Simulation summary

r2SCAN with HSE06's shift gives amorphous Si53N47 at 2.685 g/cm³ (remark: a learned potential made the glass; this method failed a lab check: refractive index) a refractive index at 633 nm of 2.603. r2SCAN with HSE06's shift gives glassy AlLaBOxNy (Al:La:B = 65:21:14, O:N = 58:42) (remark: a learned potential made the glass) a refractive index at 633 nm of 1.936. r2SCAN with HSE06's shift gives glassy silicon-carbon (50 at.% Si and 50 at.% C, mass density 2.694 g cm⁻³) (remark: a learned potential made the glass; this method failed a lab check: refractive index) a refractive index at 633 nm of 2.827. r2SCAN with HSE06's shift gives melt-quenched amorphous (ZnO)₀.₅₆₇(GeO₂)₀.₂₆₇(Ga₂O₃)₀.₀₇(SnO₂)₀.₀₉₆ (remark: a learned potential made the glass) a refractive index at 633 nm of 1.919. r2SCAN with HSE06's shift gives glassy Sn0.49Zn0.26In0.25O1.62 (remark: a learned potential made the glass) a refractive index at 633 nm of 2.093. r2SCAN with HSE06's shift predicts that amorphous Zn47Ga40Si13 oxide (remark: a learned potential made the glass) has a refractive index at 633 nm of 1.854. r2SCAN with HSE06's shift gives glassy In0.52Ga0.39Al0.09O1.5 (remark: a learned potential made the glass) a refractive index at 633 nm of 1.995. r2SCAN with HSE06's shift gives amorphous N55Si45 at 2.805 g/cm³ (remark: a learned potential made the glass; this method failed a lab check: refractive index) a refractive index at 633 nm of 2.155. r2SCAN with HSE06's shift gives glassy Si-H (42 at.% H, balance Si, mass density 2.090 g cm⁻³) (remark: a learned potential made the glass; this method failed a lab check: refractive index) a refractive index at 633 nm of 3.422. r2SCAN with HSE06's shift gives glassy Si-H (39 at.% H, balance Si, mass density 1.819 g cm⁻³) (remark: a learned potential made the glass; this method failed a lab check: refractive index) a refractive index at 633 nm of 3.150. r2SCAN with HSE06's shift predicts that glassy Si0.37B0.24Al0.22La0.17O1.685 (remark: a learned potential made the glass) has a refractive index at 633 nm of 1.638. r2SCAN with HSE06's shift gives amorphous In38Ga35Sn27 oxide (remark: a learned potential made the glass) a refractive index at 633 nm of 2.034.